DFT results

gas-phase dissociative ionization e⁻ + Si(NEtMe)(OMe)3 → Si(OMe)3⁺ + NEtMe + 2 e⁻
functional: ωB97M-V//ωB97X-D3(BJ)
remark: not checked against measurements
thermochemical threshold energy at 0 K: 10.39 eV

the gas-phase ion-pair formation e⁻ + SiH2(PMe3) → SiH2⁻ + PMe3⁺ + e⁻
functional: PBE0-D3(BJ)//ωB97X-D3(BJ)
remark: not checked against measurements
thermochemical threshold energy at 0 K: 8.23 eV

the gas-phase dissociative ionization e⁻ + Zn(OSiH3) → Zn⁺ + SiH3O + 2 e⁻
functional: B2GP-PLYP-D3(BJ)//ωB97X-D3(BJ)
remark: not checked against measurements
thermochemical threshold energy at 0 K: 11.44 eV

gas-phase dissociative electron attachment e⁻ + BuPO3H2 → nBu⁻ + PO(OH)2, parent molecule: butylphosphonic acid
functional: CCSD(T)//ωB97X-D3(BJ)
remark: not checked against measurements
thermochemical threshold energy at 0 K: 3.95 eV

the gas-phase dissociative electron attachment e⁻ + iPrNH2 → iPr⁻ + NH2, parent molecule: isopropylamine
functional: ωB97M-V//ωB97X-D3(BJ)
remark: not checked against measurements
thermochemical threshold energy at 0 K: 3.89 eV

ionizing collision of an electron with a free MoBr2(CO) molecule producing MoBr(CO) + Br⁺ + 2e
functional: B2GP-PLYP-D3(BJ)//ωB97X-D3(BJ)
remark: not checked against measurements
thermochemical threshold energy at 0 K: 14.71 eV

gas-phase dissociative ionization e⁻ + SnMe2(OMe)2 → SnMe2(OMe) + OCH3⁺ (rearranged) + 2 e⁻
functional: B2GP-PLYP-D3(BJ)//ωB97X-D3(BJ)
remark: not checked against measurements
thermochemical threshold energy at 0 K: 10.66 eV

ionizing collision of an electron with a free SiF3(OCH2CF3) molecule producing SiF2(OCH2CF3) + F⁺ + 2e
functional: r2SCAN-D4//ωB97X-D3(BJ)
remark: not checked against measurements
thermochemical threshold energy at 0 K: 24.35 eV

polar dissociation of an isolated HfCl(NH2)2 molecule to Hf(NH2)2⁺ and Cl⁻ by electron impact
functional: PBE0-D3(BJ)//ωB97X-D3(BJ)
remark: not checked against measurements
thermochemical threshold energy at 0 K: 7.91 eV

the gas-phase dissociative electron attachment e⁻ + SnH3(NHtBu) → SnH2(NHtBu) + H⁻
functional: PBE0-D3(BJ)//ωB97X-D3(BJ)
remark: not checked against measurements
thermochemical threshold energy at 0 K: 2.31 eV

polar dissociation of an isolated SiHClI2 molecule to SiHI2⁺ and Cl⁻ by electron impact
functional: PBE0-D3(BJ)//ωB97X-D3(BJ)
remark: not checked against measurements
thermochemical threshold energy at 0 K: 8.29 eV

gas-phase ion-pair formation e⁻ + Zr(NEtMe)3 → Zr(NEtMe)2⁺ (rearranged) + NEtMe⁻ + e⁻
functional: ωB97M-V//ωB97X-D3(BJ)
remark: not checked against measurements
thermochemical threshold energy at 0 K: 8.29 eV